PBEsol gives L12 NbRu<sub>3</sub> (r2SCAN-optimized geometry) an average Fermi velocity of 6.17 ×10⁵ m/s.
r²SCAN with semicore states predicts that an O atom (bonded to 2 In and 1 Ga at 1.82 to 2.10 Å) in amorphous In-Ga-Zn-O (In:Ga:Zn = 1:2:1) (pristine, quenched model 2) (remark: such values missed their lab check; a learned potential made the glass) has a ¹⁷O quadrupolar coupling constant C_Q of 5.42 MHz.
DD-RSH-CAM gives interstitial Cl in GeAsSe (space group Pnna) (remark: a lower state may be missing; this method missed its lab check) a maximum stable charge state, q<sub>max</sub> of 1 e and a lowest thermodynamically stable charge state of -1 e.
PBEsol on rescaled r²SCAN geometries gives a free-standing 0.78 nm thick (111) film of IrAl (space group Pm-3m) (9 atomic layers, both faces Al-terminated) (remark: this method missed its lab check on elements' work functions) a Φ of 4.71 eV.
LC-ωPBE-D3(BJ)/SMD//B3LYP-D4 predicts that Si–O bond breaking mediated by two HF in the SiO<sub>2</sub> model compound Si(OH)F<sub>2</sub>-OSiH<sub>3</sub> in water (3 additional explicit water molecules, 1 M preassociated etchant, associative pathway) (remark: this method missed its lab check) has a free energy of the pre-reaction complex with respect to the isolated reactants at 25 °C of 30.3 kJ/mol, a relative Gibbs energy of TS1 (Si-F formation, 25 °C, separated reactants taken as zero) of 39.6 kJ/mol, a G<sub>rel</sub> of the 1st intermediate (adduct, T = 25 °C, referenced to separated reactants) of 19.4 kJ/mol, a Gibbs energy ΔG at 25 °C of transition state 2 (2 hydrogen transfers) referenced to infinitely separated reactants of 31.9 kJ/mol, a relative free energy at 25 °C of the adduct formed as the second intermediate, with the sum of the isolated reactants set to zero of 32.9 kJ/mol and a Gibbs energy of the fourth transition state relative to the separated reactants (Si-F forms and H transfer, 25 °C) of 33.1 kJ/mol.
rev-vdW-DF2//r²SCAN+rVV10 predicts that the reaction Al* + 3 F* + HI(g) → Al vacancy + AlF2I(g) + HF(g) at a top Al atom (originally bonded to 2 O and 2 F) on amorphous Al<sub>2</sub>O<sub>3</sub> with 7.2×10¹⁴ F atoms/cm² (1.11 nm² supercell) (remark: r2SCAN+rVV10 missed its lab check on which materials etch; one patch of a glass that a learned potential made; the surface is metastable, as it has a lower form) has a ΔE<sub>rxn</sub> per atom removed (overall reaction) of 3.11 eV.
r²SCAN gives an O atom (bonded to 1 In, 1 Ga and 1 Zn; 3.04 Å from the defect) at interstitial H (charge +1; as a hydroxyl; nearest metals Zn at 2.4 Å, In at 2.6 Å, In at 2.7 Å, Zn at 2.8 Å and Ga at 2.9 Å) in amorphous In-Ga-Zn-O (In:Ga:Zn = 2:2:1) (remark: not checked against measurements; a learned potential made the glass; without the cell's charged background, about 0.2 eV higher per unit of positive charge; with the core hole its sign may differ) an initial-state oxygen 1s core-electron binding energy minus its mean value in the film without defects of -0.15 eV and an O 1s BE shift (initial state only, same atom, defective minus pristine) of 0.10 eV.
rev-vdW-DF2 predicts that the reaction Ti(CH3CH(CH3)O)4* + H* → Ti(CH3CH(CH3)O)3* + CH3CH(CH3)OH* on Al-terminated γ-TiAl(110) (remark: this method puts whole depositions too far uphill) has an energy of reaction with all species adsorbed separately of 1.42 eV.
PBEsol on r²SCAN+rVV10 geometries gives the 8-formula-unit CaTiO<sub>3</sub> perovskite supercell with 4 Zr substituted for Ti (single SQS, zero stress, space group P1, pseudocubic axes with a ≤ b ≤ c) (remark: not checked against measurements) a mean Born effective charge Z*<sub>aa</sub> of Ca of 2.39 e, an average Z*<sub>bb</sub>(Ca) of 2.43 e, a mean cc component of the Born effective charge tensor of Ca of 2.47 e, a mean Born effective charge Z*<sub>aa</sub> of Ti of 5.88 e, an average Z*<sub>bb</sub>(Ti) of 5.97 e and a mean cc component of the Born effective charge tensor of Ti of 5.89 e.
transition-state theory on ωB97M-V//r²SCAN+rVV10 predicts that the reaction [C5H7O2]* + HfCl4 → Cl* + [C5H7O2]HfCl3 at a full inhibitor layer of acetylacetone (enol) (bound by Hacac + NH2* → C5H7O2* + NH3; 3.4 per nm²) on amorphous Si3N4 with 4.3 NH2 and 4.3 NH per nm² (1.16 nm² cell, gas at 10 Pa) (remark: not checked against measurements; its edge-sharing tetrahedra may be unusually reactive; one patch of a glass that a learned potential made; the slab has a lower form; with estimated vibrations) has a log₁₀ of the net reaction rate per surface site (s⁻¹) at 150 °C, side reactions ignored of -23.5, a log₁₀ of the net reaction rate per surface site (s⁻¹) at 250 °C, side reactions ignored of -17.5 and a log₁₀ of the net reaction rate per surface site (s⁻¹) at 350 °C, side reactions ignored of -14.9.
HSE06 gives an N vacancy near the interface of pseudomorphic Al<sub>0.5</sub>Ga<sub>0.5</sub>N on GaN(0001) (GaN side of interface 2, the N-face (000-1) of GaN facing Al<sub>0.5</sub>Ga<sub>0.5</sub>N, 6.2 Å in, 4 Ga neighbours) (remark: one site in one model; a metastable level; this method missed its lab check) a thermodynamic charge-state transition energy (+2/+1) from the valence band top of Al<sub>0.5</sub>Ga<sub>0.5</sub>N of 0.63 eV and an energy from the +2/+1 defect transition level up to the Al<sub>0.5</sub>Ga<sub>0.5</sub>N CBM of 3.51 eV.
PBEsol gives rutile TiO2 ((001) film strained 25% of the way to the lattice of RhO2, space group P42/mnm) (remark: not checked against measurements) a strain energy referenced to the fully relaxed, stress-free cell of 3.1 meV per formula unit, a ⟨σ<sub>∥</sub>⟩ (tension positive) of -2.5 GPa and a misfit strain u<sub>m</sub> (biaxial, u<sub>m</sub> > 0 for tension) of -0.68 %.